Calculations on Hf₂TiWCrN₅ in Imm2 with r2SCAN (remark: doubtful: the cell and its end members may not have kept one structure) yield an excess enthalpy over a mechanical mixture of Imm2 Cr₂TiHf₂N₅ and Imm2 W₂TiHf₂N₅ of 1.570 meV per atom.